DFT results

## CsRbNaPO4 [P213]
DFT (r2SCAN) results
volume: 18 Å³/atom

## K2Ba10Si4O19 [P4/m, tetragonal]
DFT (r2SCAN) results
volume: 17 Å³/atom

## Ti4O5 [I4/m]
DFT (r2SCAN) results
volume: 10 Å³/atom

## La5RhTe4 [P63/mmc, hexagonal]
r2SCAN+rVV10 results
volume: 32 Å³/atom

## CuGaSiTe4 [I-4, tetragonal]
hybrid DFT (HSE06) results
volume: 30 Å³/atom

## CaY8Mn7O24 [P-1, triclinic]
r2SCANh results
volume: 11 Å³/atom

## Ba3Sc4O9 [R-3m, rhombohedral]
r2SCAN+rVV10 results
volume: 14 Å³/atom

## MnAuB [Cmcm]
DFT (r2SCAN) results
volume: 12 Å³/atom

## ZnTaNbO6 [Cm, monoclinic]
DFT (r2SCAN) results
volume: 12 Å³/atom

## NaAg3Bi3AuCr16O56 [I4]
DFT (r2SCAN) results
volume: 15 Å³/atom

## Cu2Ni3Mo2O10 [R-3m, rhombohedral]
r2SCAN+U results
volume: 15 Å³/atom

## Cs2TaVN4 [I-4, tetragonal]
r2SCAN+rVV10 results
volume: 20 Å³/atom